First-principles data

transition-state theory on optB88-vdW//r2SCAN+rVV10 predicts that the reaction Ru(tmm)(CO)3 → C7H5O3Ru* + H* (by C-H scission; Ru(tmm)(CO)3 = tricarbonyl(trimethylenemethane)ruthenium) at a full inhibitor layer of aniline (bound by aniline → C6H6N* + ½ H2; 3.4 per nm²), less one molecule per cell, on bare WC(0001), ending in W (0.88 nm² cell, gas at 10 Pa) (remark: not checked against measurements; the layer has a lower form; with estimated vibrations) has an Arrhenius parameter E_a for the rate constant from the adsorbed state at 250 °C of 0.28 eV, a log10[k(250 °C)/s⁻¹] for the adsorbed precursor state reacting of 10.7, a log10 k_r (reverse reaction, k_r in s⁻¹) at 250 °C of 3.7 and a log10 of the reactive sticking probability at 250 °C of 0.0.
transition-state theory on rev-vdW-DF2//r2SCAN+rVV10 gives H2 adsorbed on TiN(111) with a full O overlayer on the next-layer N sites, a third of it H-terminated, carrying O-MoF5* from MoF6 + O-H* → O-MoF5* + HF (0.93 nm² surface unit cell, gas-phase pressure of 10 Pa) (remark: not checked against measurements) a common logarithm of the fraction of sites occupied by the intact molecule at equilibrium at 250 °C, disregarding reactions of -7.1.
transition-state theory on rev-vdW-DF2//r2SCAN+rVV10 predicts that tetrakis(ethylmethylamido)hafnium adsorbed on hydroxylated α-cristobalite SiO2(101) (4.9 single silanols/nm²) (1.63 nm² surface unit cell, gas-phase pressure of 10 Pa) (remark: not checked against measurements) has a common logarithm of the fraction of sites occupied by the intact molecule at equilibrium at 250 °C, disregarding reactions of -6.6.
r2SCAN+rVV10 gives tetrakis(ethylmethylamido)hafnium adsorbed on amorphous HfO2 slab terminated by 6.7 F per nm² (supercell area of 1.19 nm²) (remark: not checked against measurements; crowded by its periodic images; one patch of a glass that a learned potential made; the slab has a lower form) an energy change on adsorption of the intact molecule (negative if bound) of -2.87 eV.
transition-state theory on optB88-vdW//r2SCAN+rVV10 gives bis(acetylacetonato)dicarbonylruthenium adsorbed on a full inhibitor layer of acetic acid (bound by AcOH → C2H3O2* + ½ H2; 7.6 per nm²), less one molecule per cell, on bare Ru(0001) surface (1.57 nm² surface unit cell, gas-phase pressure of 10 Pa) (remark: not checked against measurements; with estimated vibrations) a common logarithm of the fraction of sites occupied by the intact molecule at equilibrium at 250 °C, disregarding reactions of -5.2.
HSE06-D3(BJ)//r2SCAN+rVV10 gives the reaction MoF6 → MoF5* + F* (opening one of the surface's Si-Ge bonds) on H/Si0.5Ge0.5(100)-(2×1) (two H per dimer, one on each atom) (supercell area of 1.22 nm²) (remark: not checked against measurements; its electronic state is in doubt; one random arrangement of the alloy) a ΔE_rxn (separated reactants → adsorbed products) of -0.72 eV.
optB88-vdW//r2SCAN+rVV10 predicts that the reaction Hf(NMe2)4 → C8H23HfN4* + H* (by C-H scission; Hf(NMe2)4 = tetrakis(dimethylamido)hafnium) at a full inhibitor layer of phenol (bound by phenol → C6H5O* + ½ H2; 2.7 per nm²), less one molecule per cell, on bare W(110) (1.48 nm² cell) (remark: not checked against measurements; an unconfirmed saddle; its electronic state is in doubt) has an activation barrier from the adsorbed state of 0.72 eV.
rev-vdW-DF2//r2SCAN+rVV10 predicts that the reaction Hf(NMe2)4 → Hf(NMe2)3* + NMe2* (Hf(NMe2)4 = tetrakis(dimethylamido)hafnium) at a full inhibitor layer of isopropanol (bound by iPrOH → C3H7O* + ½ H2; 3.4 per nm²), less one molecule per cell, on bare Cu(111) surface (supercell area of 1.48 nm²) (remark: not checked against measurements; the inhibitors move aside, over an unknown barrier) has a ΔE_rxn (separated reactants → adsorbed products) of 0.62 eV.
transition-state theory on HSE06-D3(BJ)//r2SCAN+rVV10 gives the reaction Ru(tmm)(CO)3 → Ru(tmm)(CO)2* + CO (Ru(tmm)(CO)3 = tricarbonyl(trimethylenemethane)ruthenium) at a full inhibitor layer of (dimethylamino)trimethylsilane (bound by SiMe3(NMe2) + H* → SiC3H9* + C2H7N; 2.8 per nm²) on wz-CoO(0001) with 5.7 bridging OH nm⁻², as a model of the native oxide on cobalt (1.40 nm² surface unit cell, gas-phase pressure of 10 Pa) (remark: not checked against measurements; from a constrained structure, not a true saddle; the final products' energy is unknown; with estimated vibrations) a log10 of the net rate per site in s⁻¹ at 150 °C, for this reaction in the absence of competing ones of -50.2, a log10 of the net rate per site in s⁻¹ at 250 °C, for this reaction in the absence of competing ones of -40.8 and a log10 of the net rate per site in s⁻¹ at 350 °C, for this reaction in the absence of competing ones of -34.3.
transition-state theory on optB88-vdW//r2SCAN+rVV10 gives bis(ethylcyclopentadienyl)ruthenium adsorbed on a full inhibitor layer of (dimethylamino)trimethylsilane (bound by SiMe3(NMe2) → SiC3H9* + C2H6N*; 1.1 per nm²), less one molecule per cell, on molybdenum (110) surface with an ordered (2×1) oxygen adlayer in three-fold hollows at half-monolayer coverage (supercell area of 1.82 nm²) (remark: not checked against measurements; with estimated vibrations) an Arrhenius parameter E_a of molecular desorption at 250 °C of 1.18 eV, a log10 of the first-order rate constant for molecular desorption in s⁻¹ at 150 °C of 4.2, a log10 of the first-order rate constant for molecular desorption in s⁻¹ at 250 °C of 6.9 and a log10 of the first-order rate constant for molecular desorption in s⁻¹ at 350 °C of 8.7.
rev-vdW-DF2//r2SCAN+rVV10 gives the reaction MoCl5 → MoCl4* + Cl* at a full inhibitor layer of butanal (bound by butanal + H* → C4H9O*; 3.0 per nm²), less one molecule per cell, on hydroxylated m-ZrO2(-111) slab carrying 4.5 bridging OH per nm² (supercell area of 1.33 nm²) (remark: not checked against measurements; an unconfirmed saddle; the true top may be higher) a ΔE_TS (vs. separated reactants) of -2.25 eV and a transition-state energy difference between the inhibited and uninhibited surfaces (inhibited − uninhibited, each at its best site) of 0.23 eV.
transition-state theory on rev-vdW-DF2//r2SCAN+rVV10 gives the reaction [C4H9O3P]H* + HfCl4 → [C4H9O3P]HfCl3* + HCl at a full inhibitor layer of butylphosphonic acid (bound by BuPO3H2 → PC4H10O3* + ½ H2; 5.2 per nm²), less one molecule per cell, on bare cubic TaN(100), distorted (1.54 nm² cell, gas at 10 Pa) (remark: not checked against measurements; from a constrained structure, not a true saddle; its electronic state is in doubt; the ideal slab's distortion is peculiar to this cell; the reference layer relaxed to a lower form; with estimated vibrations) a log10 of the net rate per site in s⁻¹ at 150 °C, for this reaction in the absence of competing ones of -20.9, a log10 of the net rate per site in s⁻¹ at 250 °C, for this reaction in the absence of competing ones of -17.1 and a log10 of the net rate per site in s⁻¹ at 350 °C, for this reaction in the absence of competing ones of -14.5.
transition-state theory on ωB97M-V//r2SCAN+rVV10 gives H2 adsorbed on amorphous Si3N4 with 4.3 NH2 and 4.3 NH per nm², carrying the product of N-H* + MoCp2H2 → N-MoH2(C5H5)* + CpH (1.16 nm² surface unit cell, gas-phase pressure of 10 Pa) (remark: not checked against measurements; includes a rearrangement of the surface; one patch of a glass that a learned potential made; the slab has a lower form) a common logarithm of the fraction of sites occupied by the intact molecule at equilibrium at 250 °C, disregarding reactions of -10.2.
rev-vdW-DF2//r2SCAN+rVV10 predicts that MoCl5 adsorbed on a full inhibitor layer of butanethiol (bound by BuSH + NH2* → C4H9S* + NH3; 3.4 per nm²) on Si(100)-(2×1), with one NH2 and one H on each dimer, and every NH2 on the same side of the row (1.18 nm² cell) (remark: not checked against measurements) has an energy change on adsorption of the intact molecule (negative if bound) of -0.63 eV.
rev-vdW-DF2//r2SCAN+rVV10 predicts that the reaction C4H10O3P* + H* → C4H10 + HO3P* at a full inhibitor layer of butylphosphonic acid (bound by BuPO3H2 + OH* → PC4H10O3* + H2O; 1.4 per nm²) on amorphous WO3 with an OH density of 4.1 nm⁻², as a model of native W oxide (supercell area of 1.46 nm²) (remark: r2SCAN+rVV10 missed its lab check on layers' densities and losses; a lower path may exist; one patch of a glass that a learned potential made) has an activation energy E_a of 2.60 eV.
transition-state theory on r2SCAN+rVV10 gives the reaction Hf(NMe2)4 → Hf(NMe2)3* + NMe2* (Hf(NMe2)4 = tetrakis(dimethylamido)hafnium) at a full inhibitor layer of aniline (bound by aniline → C6H6N* + ½ H2; 3.0 per nm²) on bare Rh(111) surface (0.99 nm² surface unit cell, gas-phase pressure of 10 Pa) (remark: not checked against measurements; an unconfirmed saddle; r2SCAN+rVV10's magnetism here may be an artefact; the inhibitors move aside, over an unknown barrier; with estimated vibrations) a log10 A (s⁻¹), reaction from the adsorbed state, 250 °C of 8.5 and a log10[k(250 °C)/s⁻¹] for the adsorbed precursor state reacting of -5.2.